DFT results

According to PBEsol, grain boundary diffusion of Ir along the Σ5 (310)[001] symmetric tilt grain boundary in fcc Rh (remark: the same calculation in r2SCAN missed its lab check) has a relative energy of substitutional Ir, referenced to the most stable Ir state there of 0.00 eV and an energy penalty for Ir as an interstitial or interstitialcy relative to its most stable state there of 1.21 eV.